First-principles data

formula  symmetry  case  theory  remark  result  experimental value
AlGaN2  P-4m2  2 + 2 superlattice  r2SCAN  -  mean electron effective mass 0.25 electron masses  -
Ti2PdPtGeSi  P-4m2  2 + 2 superlattice  WC  doubtful  mean electron effective mass 0.56 electron masses  -
lanthanum digermanide  P6/mmm, hexagonal  -  r2SCAN  -  density of states within about 0.4 eV of the Fermi level 0.582 states/eV per atom  -
NiVPt  P4/nmm, tetragonal  1 + 1 superlattice  PBEsol  -  calculated band gap 0.00 eV  -
LuTlPI  -  two-dimensional structure, two layers, parallel, Tl over I  rev-vdW-DF2  -  lattice constant a 4.048 Å; mean distance to the nearest neighbour 2.861 Å; height between the outermost atoms 14.48 Å; spacing of the two layers' centres 9.274 Å  -
Li4Hf2TaV  Pmm2, orthorhombic  2 + 2 superlattice  PBEsol  -  formation energy 0.40 eV per atom  -
MoSeTe  -  two-dimensional structure, two layers, turned 180°, Se over Mo  PBE+D3(BJ)  -  lattice constant a 3.389 Å; mean distance to the nearest neighbour 2.599 Å; height between the outermost atoms 10.11 Å; spacing of the two layers' centres 6.614 Å  -
PtClBr  -  sheet  PW91  doubtful: it includes the strain energy of another functional's geometry  formation energy 0.00 eV per atom  -
SnZnSe2  -  two-dimensional structure, two layers, parallel, Se over Zn  HSE03  doubtful  electron affinity 5.53 eV  -
HfNb2TiSi8  Amm2, orthorhombic  -  LDA  doubtful: it includes the strain energy of another functional's geometry  formation energy -0.58 eV per atom  -
fcc cobalt  -  -  AM05  -  net magnetic moment 1.69 μB per atom  saturation moment per atom = 1.7 μB (fcc, bulk phase value)
VSnSe2S2  P2/m  2 + 2 superlattice  LDA  -  net magnetic moment 0.08 μB per atom  -
Co2NiPtCu4  P4mm, tetragonal  1 + 1 superlattice  RPBE  -  density of states within about 0.4 eV of the Fermi level 0.822 states/eV per atom; spin polarisation near the Fermi level -55.46 %; largest spin moment on one atom 1.822 μB  -
V2SSeTe2  P3m1, trigonal  -  PBEsol  -  density of states within about 0.4 eV of the Fermi level 0.622 states/eV per atom; spin polarisation near the Fermi level -21.73 %; largest spin moment on one atom 0.705 μB  -
WVSe2Te2  P3m1, trigonal  -  LDA  -  calculated band gap 0.00 eV  -
Co2Zn2O2TeSe  P3m1, trigonal  1 + 1 superlattice  PBE  -  net magnetic moment 0.67 μB per atom  -